Calculated properties

At the GLLB-SC level, Pb2CaB2Se6 (space group C2/m, monoclinic) shows a mean electron effective mass of 0.35 m_e. According to r²SCAN, Sc4IrAg2Zn (space group R-3m) (at 4 GPa) has a volume of 18 Å³/atom. According to r2SCAN+D4, BaP2O4H4 (space group Ccce, orthorhombic) (ε_[001] = -1%, uniaxial) has a mean electron effective mass of 0.72 m_e. According to r²SCAN, Cs3SnSb3 (space group Cm, monoclinic) has a volume of 45 Å³/atom.